| crystal | system | functional | remark | result |
|---|---|---|---|---|
| bare Ru(0001) | reaction [C5H14NSi]* + Ta(NMe2)5 → NMe2* + [C5H14NSi]Ta(NMe2)4* (Ta(NMe2)5 = pentakis(dimethylamido)tantalum) at a full inhibitor layer of (dimethylamino)trimethylsilane (bound by SiMe3(NMe2) → SiC5H14N* + ½ H2; 1.9 per nm²), less one molecule per cell,, 1.57 nm² cell, gas at 10 Pa | transition-state theory on r2SCAN+rVV10 | not checked against measurements; from a constrained structure, not a true saddle; the final products' energy is unknown; with estimated vibrations | log10 of the net rate per site in s⁻¹ at 150 °C, for this reaction in the absence of competing ones -30.2; log10 of the net rate per site in s⁻¹ at 250 °C, for this reaction in the absence of competing ones -25.2; log10 of the net rate per site in s⁻¹ at 350 °C, for this reaction in the absence of competing ones -22.2 |
| methylated amorphous SiO2 (a model of SiOCH), with 2.8 Si-CH3 and 1.4 OH per nm² | reaction O-H* + SiPh(OMe)3 → O-SiPh(OMe)2* + MeOH (SiPh(OMe)3 = trimethoxy(phenyl)silane), 1.45 nm² cell, gas at 10 Pa | transition-state theory on rev-vdW-DF2//r2SCAN+rVV10 | this method missed its lab check on sticking probabilities; one patch of a glass that a learned potential made; the slab may have a lower form | log10 of the net rate per site in s⁻¹ at 150 °C, for this reaction in the absence of competing ones -7.4; log10 of the net rate per site in s⁻¹ at 250 °C, for this reaction in the absence of competing ones -6.8; log10 of the net rate per site in s⁻¹ at 350 °C, for this reaction in the absence of competing ones -6.4; log10 of the net rate per site in s⁻¹ at 450 °C, for this reaction in the absence of competing ones -6.1 |
| amorphous Si3N4 with 4.3 NH2 and 4.3 NH per nm² | reaction [C4H7O2]* + MoO2Cl2 → Cl* + [C4H7O2]MoO2Cl at a full inhibitor layer of butanoic acid (bound by nPrCOOH + NH2* → C4H7O2* + NH3; 4.3 per nm²), 1.16 nm² cell, gas at 10 Pa | transition-state theory on HSE06-D3(BJ)//r2SCAN+rVV10 | not checked against measurements; a higher saddle may lie on the way; from a constrained structure, not a true saddle; its edge-sharing tetrahedra may be unusually reactive; one patch of a glass that a learned potential made; other bonds change too; the slab has a lower form; the true top may be higher; with estimated vibrations | log10 of the net rate per site in s⁻¹ at 250 °C, for this reaction in the absence of competing ones -22.4; log10 of the net rate per site in s⁻¹ at 400 °C, for this reaction in the absence of competing ones -17.5; log10 of the net rate per site in s⁻¹ at 550 °C, for this reaction in the absence of competing ones -14.4 |
| non-crystalline HfO$_{2}$ with 6.7 surface OH groups per square nanometer | reaction MeSH → SMe* + H* (by S-H scission; MeSH = methanethiol), 1.19 nm² cell, gas at 10 Pa | transition-state theory on HSE06-D3(BJ)//r2SCAN+rVV10 | r2SCAN+rVV10 missed its lab check on sticking probabilities; one patch of a glass that a learned potential made; other bonds change too; the product can fall back, so it assumes a further step that takes 1 s; with estimated vibrations | log10 of the net rate per site in s⁻¹ at 150 °C, for this reaction in the absence of competing ones -2.7; log10 of the net rate per site in s⁻¹ at 250 °C, for this reaction in the absence of competing ones -4.5; log10 of the net rate per site in s⁻¹ at 350 °C, for this reaction in the absence of competing ones -5.8; log10 of the net rate per site in s⁻¹ at 450 °C, for this reaction in the absence of competing ones -6.6 |
| pristine Mo(110) | reaction [C4H9S]* + Mo(C6H6)2 → [C4H9S]Mo(C6H6)* + C6H6 at a full inhibitor layer of butanethiol (bound by BuSH → C4H9S* + ½ H2; 5.9 per nm²), less one molecule per cell,, 1.54 nm² cell, gas at 10 Pa | transition-state theory on rev-vdW-DF2//r2SCAN+rVV10 | not checked against measurements; a structure isn't fully relaxed; from a constrained structure, not a true saddle; its electronic state is in doubt; the final products' energy is unknown; with estimated vibrations | log10 of the net rate per site in s⁻¹ at 150 °C, for this reaction in the absence of competing ones -58.8; log10 of the net rate per site in s⁻¹ at 250 °C, for this reaction in the absence of competing ones -47.7; log10 of the net rate per site in s⁻¹ at 350 °C, for this reaction in the absence of competing ones -40.2 |
| bare Cu(111) | reaction HfCp(NMe2)3 → C11H22HfN3* + H* (by C-H scission; HfCp(NMe2)3 = (cyclopentadienyl)tris(dimethylamido)hafnium) at a full inhibitor layer of trichloro(propyl)silane (bound by Si(nPr)Cl3 → SiC3H7Cl2* + Cl*; 2.0 per nm²), 1.48 nm² cell, gas at 10 Pa | transition-state theory on rev-vdW-DF2//r2SCAN+rVV10 | not checked against measurements; a product has no bond to the surface, and might desorb; assumes that the H is carried off; the inhibitors move aside, over an unknown barrier; with estimated vibrations | log10 of the net rate per site in s⁻¹ at 150 °C, for this reaction in the absence of competing ones -3.0; log10 of the net rate per site in s⁻¹ at 250 °C, for this reaction in the absence of competing ones -2.9; log10 of the net rate per site in s⁻¹ at 350 °C, for this reaction in the absence of competing ones -2.8 |
| non-crystalline Al$_{2}$O$_{3}$ with 7.2 surface OH groups per square nanometer | reaction O-H* + GaMe3 → O-GaMe2* + CH4 (GaMe3 = trimethylgallium) at a full inhibitor layer of (dimethylamino)trimethylsilane (bound by SiMe3(NMe2) + H* → SiC3H9* + C2H7N; 2.7 per nm²), less one molecule per cell,, 1.11 nm² cell, gas at 10 Pa | transition-state theory on rev-vdW-DF2//r2SCAN+rVV10 | not checked against measurements; one patch of a glass that a learned potential made; the slab has a lower form; with estimated vibrations | log10 of the net rate per site in s⁻¹ at 150 °C, for this reaction in the absence of competing ones 4.4; log10 of the net rate per site in s⁻¹ at 250 °C, for this reaction in the absence of competing ones 3.9; log10 of the net rate per site in s⁻¹ at 350 °C, for this reaction in the absence of competing ones 3.0 |
| pristine W(110) | reaction Hf(OtBu)4 → C16H35HfO4* + H* (by C-H scission; Hf(OtBu)4 = tetrakis(tert-butoxo)hafnium) at a full inhibitor layer of (dimethylamino)trimethylsilane (bound by SiMe3(NMe2) → SiC5H14N* + ½ H2; 2.0 per nm²), less one molecule per cell,, 1.48 nm² cell, gas at 10 Pa | transition-state theory on optB88-vdW//r2SCAN+rVV10 | not checked against measurements; assumes that the H is carried off; with estimated vibrations | log10 of the net rate per site in s⁻¹ at 150 °C, for this reaction in the absence of competing ones 3.5; log10 of the net rate per site in s⁻¹ at 250 °C, for this reaction in the absence of competing ones 2.6; log10 of the net rate per site in s⁻¹ at 350 °C, for this reaction in the absence of competing ones 1.0 |
| pristine TiN(100) | reaction [C4H4N]* + Ru(EtCp)2 → EtCp* + [C4H4N]Ru(EtCp)* (Ru(EtCp)2 = bis(ethylcyclopentadienyl)ruthenium) at a full inhibitor layer of pyrrole (bound by pyrrole → C4H4N* + ½ H2; 3.9 per nm²), 1.78 nm² cell, gas at 10 Pa | transition-state theory on optB88-vdW//r2SCAN+rVV10 | not checked against measurements; from a constrained structure, not a true saddle; the constraint may raise the top; the product can fall back, so it assumes a further step that takes 1 s; with estimated vibrations | log10 of the net rate per site in s⁻¹ at 150 °C, for this reaction in the absence of competing ones -28.1; log10 of the net rate per site in s⁻¹ at 250 °C, for this reaction in the absence of competing ones -25.4; log10 of the net rate per site in s⁻¹ at 350 °C, for this reaction in the absence of competing ones -23.5 |